When LaY (R3m) is calculated with r2SCAN, the calculated band gap is 0.00 eV. Experiment gives LaY (phase not stated) a band gap of 0 eV (a metal, no gap).